Simulation summary

r²SCAN run on CsK2TlCl4 [P2/m, no. 10], under biaxial strain of +1% in the (010) plane finished: d_max from K to its first coordination shell = 3.258 Å, strain component in the direction normal to (010) = -0.906 %